Calculations on PhSH adsorbed on bare β-Mo2N(001) (molecular adsorbate, areal density 0.69 nm⁻²) with rev-vdW-DF2 (remark: the surface is metastable, as it has a lower form; at best metastable, as a reacted form is lower in r2SCAN+rVV10) yield a d_min(C_ads-Mo_surf) of 2.20 Å.